Simulation summary

DFT-LDA gives a (010) slab of Ag$_{2}$ZnSnO$_{4}$ (C2/m, No. 12) (thickness t = 8.0 Å) (remark: doubtful: the k-points may have missed a band edge, or a crossing of bands) an E$_{vac}$ − E$_{CBM}$ of 5.64 eV. PBE+U predicts that a (100) slab of CdMnTe$_{2}$ (Pmn2$_{1}$, No. 31) (thickness t = 4.6 Å) (remark: not the ground state; doubtful: it includes the strain energy of another functional's geometry) has a γ$_{surf}$ of 0.21 J/m². In experiments on GaSe (phase not stated), the electron affinity is 3.35 eV. DFT-LDA gives a sheet of δ-GaSe (P63mc) (2 layers) an E$_{vac}$ − E$_{CBM}$ of 4.16 eV. DFT (PBE) gives Be$_{3}$Y$_{2}$As$_{4}$ (P-6m2, No. 187) a formation energy from the elements of -0.53 eV per atom. DFT (PBE) gives the (11-20) surface of AlGaMgO4 (R3m) (7.9 Å film) a mean nearest-neighbour (NN) spacing of 1.907 Å, a geometric slab thickness excluding atomic radii of 7.022 Å and a shortest interatomic distance of 1.825 Å. DFT (PBE) predicts that a (110) slab of zinc-blende AlP (thickness t = 9.7 Å) has an ionization energy of 5.72 eV. PW91 predicts that a (110) slab of Nb$_{2}$RhGa (Pmmm, No. 47) (thickness t = 6.9 Å) has a DOS near E$_{F}$ (about ±0.2 eV) of 0.817 states/eV per atom. DFT-LDA predicts that a sheet of TlGaGe2Te2 (R3m) (1 layer) has a formation energy from the elements of -0.06 eV per atom. RPBE predicts that Al substituting for Zn in InGaZnO4 (R3m) (1 in 4) has a ΔE$_{sub}$ of -2.45 eV. r2SCAN meta-GGA gives a (010) slab of Ta$_{2}$CSe (Imm2, No. 44) (thickness t = 6.4 Å) (remark: doubtful: it includes the strain energy of another functional's geometry) a γ$_{surf}$ of 1.47 J/m². r2SCAN meta-GGA predicts that the point defect V$_{\mathrm{C}}^{0}$ (site 5 of 6) in MoSi$_{2}$C$_{3}$ (P3m1, No. 156) (48-atom supercell) has an average nearest-neighbor outward relaxation at the defect site of -0.255 Å and a maximum atomic displacement in the host lattice of 0.281 Å. In the lab, FeS (pyrrhotite) shows a formation enthalpy of -23.9 kcal/mol (298 K, iron-rich). PBE+D3(BJ) gives FeS (P4/nmm) a formation energy from the elements of -0.60 eV per atom. DFT (PBEsol) gives the point defect Pd$_{\mathrm{Rh}}$ in delafossite CuRhO$_{2}$ (R-3m, No. 166) (doped with 25% palladium) (remark: doubtful) a total spin magnetic moment of the cell of 0.446 Bohr magnetons and a highest spin magnetic moment among all atomic sites of 0.227 Bohr magnetons. DFT (PBEsol) gives Cs2SnBr3Cl3 (Fmm2) a transverse elastic wave velocity in the polycrystal of 1.233 km/s and a Debye temperature (elastic) of 127.1 K. DFT-LDA predicts that a nanosheet of AlSe (C2/m, No. 12) (5 ML) has a conduction-band effective mass of 0.37 mₑ. DFT (PBEsol) predicts that the (10-11) surface of GeSb2Te4 (R-3m) (11.0 Å film) has a DOS near E$_{F}$ (about ±0.2 eV) of 0.492 states/eV per atom. DFT (PBE) gives In substituting for Hg in HgAl2S4 (I41/amd) (1 in 4) (remark: doubtful) a ΔE$_{sub}$ of 0.05 eV. r2SCAN meta-GGA predicts that a (10-10) slab of NbSiC$_{2}$ (P6$_{3}$mc, No. 186) (thickness t = 13.7 Å) has a vacuum work function of 3.88 eV. In experiments on Na3P (P63/mmc), a = 4.98, c = 8.8 Å (Na3As type) and the density is 1.74 g/cm³ (Na3As type, 298 K). DFT (PBE) gives hexagonal Na$_{3}$P (P6$_{3}$/mmc, No. 194) a lattice parameter a of 4.969 Å, a c-axis lattice parameter of 8.844 Å, a ρ$_{calc}$ of 1.755 g/cm^3, a mean nearest-neighbour (NN) spacing of 2.891 Å and a shortest interatomic distance of 2.869 Å. DFT-LDA predicts that a (010) slab of Al$_{2}$InGa$_{3}$Sb$_{6}$ (Cm, No. 8) (thickness t = 19.7 Å) has an E$_{vac}$ − E$_{CBM}$ of 4.38 eV. revPBE gives the point defect B$_{\mathrm{Si}}$ (site 4 of 4) in ordered Sn$_{0.5625}$Si$_{0.4375}$ (Cmm2, No. 35) (doped with 14.3% boron) a DOS near E$_{F}$ (about ±0.4 eV) of 0.152 states/eV per atom. HSE06@PBE gives a (111) slab of C (Fd-3m, No. 227) (10.3 Å thick hydrogen-passivated film) an ionization energy of 4.15 eV. r2SCAN meta-GGA gives SnWS$_{2}$TeSe (P3m1, No. 156) (remark: doubtful: it includes the strain energy of another functional's geometry) an energy of mixing ΔE$_{mix}$ (reference states: SnWS$_{2}$Se$_{2}$ and SnWS$_{2}$Te$_{2}$, both in space group P3m1) of 29.25 meV per atom. DFT (PBE) predicts that a film with its surfaces parallel to the (010) planes of Ca$_{2}$PdCd (approximately 8 Å thick, indexed in the unit cell of the ordered structure) has a lattice parameter a of 4.585 Å, a b-axis lattice constant of 11.36 Å, a mean nearest-neighbour (NN) spacing of 2.873 Å and a geometric thickness (center to center of the outermost atoms) of 6.566 Å.